fluorinated hexagonal La2O3(0001), with 15.0 F per nm², band of the La-F stretch of F bonded to three La (one mode per cell), 1.2 nm² cell by r2SCAN+rVV10 (remark: one of several forms of this termination) → mean length of the stretching bonds 2.421 Å, Cartesian force constant between the bond's two atoms (along the bond) 3.3 eV/Å²
tetragonal germanium dioxide, Zn$_{\mathrm{Ge}}$, in its lowest form at each charge by DD-r2SCAN (remark: the supercell may bias an open shell's anisotropy; not checked against measurements) → lowest principal value of the elastic dipole (positive if it expands the crystal) (charge 0) 8.5 eV, middle principal value of the elastic dipole (positive if it expands the crystal) (charge 0) 15.8 eV, highest principal value of the elastic dipole (positive if it expands the crystal) (charge 0) 19.5 eV
gas-phase reaction CH3CH2OH + Si(NH2)(OSiH3)3 → NH3 + Si(OSiH3)3(OCH2CH3), second reactant: a molecular model of an amino group on oxide; surface modeled: silicon oxynitride by transition-state theory with Eckart tunneling on PBE0-D3(BJ)//ωB97X-D3(BJ) (remark: not checked against measurements) → log10 of the rate constant in cm³ molecule⁻¹ s⁻¹ (100 °C, high-pressure limit) -24.5, log10 of the rate constant in cm³ molecule⁻¹ s⁻¹ (200 °C, high-pressure limit) -22.9, log10 of the rate constant in cm³ molecule⁻¹ s⁻¹ (300 °C, high-pressure limit) -21.9, log10 of the rate constant in cm³ molecule⁻¹ s⁻¹ (400 °C, high-pressure limit) -21.1
ZrO$_{2}$:Be (Pca2₁, 3.12% cation-site substitution, 1.56% of O sites vacant for charge balance), (111) film at -2% biaxial strain, one quasi-random Zr31BeO63 cell by r2SCAN+rVV10 → volume per cation site 33.09 Å³, mean polar displacement of the anions from their fluorite sites 0.287 Å, mean in-plane stress (positive if tensile) -8.0 GPa
amorphous SiO$_{2}$ surface with an OH density of 4.1 nm⁻², pentakis(dimethylamido)tantalum adsorbed on a full inhibitor layer of bis(dimethylamino)dimethylsilane (bound by SiMe2(NMe2)2 + H* → SiC4H12N* + C2H7N; 2.1 per nm²), less one molecule per cell,, 1.45 nm² cell, gas at 10 Pa by transition-state theory on rev-vdW-DF2//r2SCAN+rVV10 (remark: not checked against measurements; one patch of a glass that a learned potential made; the reference layer relaxed to a lower form; the slab has a lower form; with estimated vibrations) → log10 of the equilibrium fractional coverage by the intact molecule, ignoring reactions (250 °C) -9.1
gas-phase dissociative ionization e⁻ + Si(NMe2)(OH) → Si(OH)⁺ + NMe2 + 2 e⁻ by ωB97M-V//ωB97X-D3(BJ) (remark: not checked against measurements) → thermochemical threshold energy at 0 K 10.47 eV
gaseous TiCl4(OMe2), name: tetrachloro(dimethyl ether)titanium by ωB97M-V without VV10//ωB97X-D3(BJ) (remark: not checked against measurements) → mean static electronic polarizability 18.8 Å³
Br atom transfer from adsorbed SiBrCl$_{3}$ to the Si-terminated C54-TiSi$_{2}$(111) surface, leaving SiCl$_{3}$* by rev-vdW-DF2 (remark: this method missed its lab check) → activation barrier from the adsorbed reactant 0.44 eV, energy of the transition state relative to the gas-phase reactant 0.03 eV
gas-phase dissociative ionization e⁻ + AlMe2(NEtMe) → AlMe(NEtMe) + CH3⁺ + 2 e⁻ by ωB97M-V//ωB97X-D3(BJ) (remark: not checked against measurements) → thermochemical threshold energy at 0 K 13.44 eV
2H-molybdenum disulfide (space group P6$_{3}$/mmc, No. 194), K$_{\mathrm{Mo}}$, with the pure elements as reservoirs by rev-vdW-DF2 with HSE06 band edges (remark: not converged with the cell's size; a lower state may be missing; not checked against measurements) → formation energy with Fermi level in mid gap 6.59 eV, most stable charge with Fermi level in mid gap -2 e
reaction AlF* → Al* + F* on the Al/Co-terminated CoAl(110) surface by harmonic transition-state theory on RPBE//rev-vdW-DF2 → log10 of the forward rate constant in s⁻¹ (200 °C) -5.6, log10 of the forward rate constant in s⁻¹ (300 °C) -2.4, log10 of the forward rate constant in s⁻¹ (400 °C) -0.2, log10 of the backward rate constant in s⁻¹ (300 °C, per site at unit coverages) 12.1, log10 of the reaction probability per collision from the gas (300 °C) 0.0
MgO (space group Fm-3m), Au on Mg's site, with the pure elements as reservoirs by HSE06 hybrid DFT (remark: not checked against measurements) → formation energy with Fermi level at valence band top (charge -1) 11.77 eV
Pt2Al3 (space group P-3m1) by HSE06 hybrid DFT (remark: not checked against measurements) → ballistic conductance per area (across the (0001) plane) 0.323 ×10¹⁵ S/m², ballistic conductance per area (across the (10-10) plane) 0.485 ×10¹⁵ S/m², ballistic conductance per area (across the (11-20) plane) 0.487 ×10¹⁵ S/m², ballistic conductance per area (across the (10-11) plane) 0.443 ×10¹⁵ S/m², ballistic conductance per area (mean over all planes) 0.438 ×10¹⁵ S/m²
interstitial H in amorphous In-Ga-Zn oxide (In:Ga:Zn = 1:2:1), mean over O sites bonded to 2 In + 2 Zn by r2SCAN meta-GGA (remark: a learned potential made the glass; not checked against measurements) → energy relative to the average O site (charge +1) 0.05 eV
perovskite-phase CaTiO$_{3}$, (001) film clamped to the lattice of SrMoO3, space group Pmn21, pseudocubic axes a ≤ b by DFT-LDA (remark: the same calculation in PBEsol on the r2SCAN+rVV10 structure missed its lab check) → optical permittivity along a 5.46, optical permittivity along b 5.46, optical permittivity along c 5.92
amorphous In-Ga-Zn-O (In:Ga:Zn = 1:4:1), O atom (bonded to 2 In and 2 Ga; 2.49 Å from the defect) at an O vacancy holding one H (charge -1; as H on metal; the missing O was bonded to 1 In and 2 Ga; nearest metals Ga at 1.4 Å, In at 1.9 Å, Ga at 2.1 Å, In at 3.4 Å and Ga at 3.5 Å) by LAK on r2SCAN geometries (remark: such values missed their lab check; a learned potential made the glass; metals trap two of the electrons, and in HSE06 such forms are almost never as stable as charge +1; the sign means little, as η is near 1) → quadrupole coupling C_Q of ¹⁷O 2.43 MHz